First-principles data

Task: estimate the r2SCAN-L result for SrMg2Rh in R3m.
Answer: electronic DOS in a window of about ±0.2 eV centered on the Fermi energy 0.486 states/eV per atom and Fermi-surface average of v_F 5.023 10⁵ m/s

Q: What does r2SCAN+rVV10 give for the (100) face of tetragonal Fe-Co-Pt-Ni compound FeCoPtNi in #119 (3.7 Å film)?
A: The electronic DOS in a window of about ±0.2 eV centered on the Fermi energy is 0.944 states/eV per atom and the maximum atom-resolved spin moment is 3.328 Bohr magnetons.

Q: What does HSEsol give for the (11-20) face of rhombohedral gold indium tin antimonide AuIn2Sn2Sb in #166 (5.4 Å film) (remark: doubtful)?
A: The electronic DOS in a window of about ±0.2 eV centered on the Fermi energy is 0.494 states/eV per atom.

Task: estimate the r2SCAN+rVV10 result for the (110) surface of L10 NiFe in P4/mmm (5.2 Å film).
Answer: electronic DOS in a window of about ±0.2 eV centered on the Fermi energy 0.877 states/eV per atom, electron spin polarization in an energy window around E_F -59.51 % and maximum atom-resolved spin moment 3.162 Bohr magnetons

Task: estimate the r2SCAN+SOC result for the (110) face of tetragonal La-Zn-In compound La3ZnIn2 in #123 (5.3 Å film) (remark: doubtful).
Answer: electronic DOS in a window of about ±0.2 eV centered on the Fermi energy 0.918 states/eV per atom

Task: estimate the r2SCAN+D3(BJ)-ATM result for orthorhombic Ag2ClF2 in #70.
Answer: electronic DOS in a window of about ±0.2 eV centered on the Fermi energy 0.614 states/eV per atom

Q: What does PBEsol+SOC give for the (10-10) surface of Zr2Co3Al in P63/mmc (4.4 Å film)?
A: The electronic DOS in a window of about ±0.2 eV centered on the Fermi energy is 1.325 states/eV per atom, the maximum atom-resolved spin moment is 1.039 Bohr magnetons and the magnitude of the largest atomic orbital magnetic moment is 0.090 Bohr magnetons.

Task: estimate the r2SCAN+SOC result for the (001) surface of SrPtIn in P213 (7.0 Å film).
Answer: electronic DOS in a window of about ±0.2 eV centered on the Fermi energy 0.397 states/eV per atom

Task: estimate the r2SCAN+SOC result for the (010) face of orthorhombic Pd-In compound PdIn2 in #70 (9.8 Å film).
Answer: electronic DOS in a window of about ±0.2 eV centered on the Fermi energy 0.355 states/eV per atom

Q: What does HSE06 give for SrNi2Ge2 in I4/mmm?
A: The electronic DOS in a window of about ±0.2 eV centered on the Fermi energy is 0.451 states/eV per atom.

Q: What does SG4 give for a slab model of the (001) surface of Ba-Mg-Au compound BaMg2Au (about 13 Å thick (on the ordered crystal's own axes), with Li for the outermost Mg)?
A: The electronic DOS in a window of about ±0.2 eV centered on the Fermi energy is 0.651 states/eV per atom.

Task: estimate the LDA result for the (110) face of tetragonal tungsten molybdenum germanide WMoGe4 in #123 (11.7 Å film).
Answer: electronic DOS in a window of about ±0.2 eV centered on the Fermi energy 0.649 states/eV per atom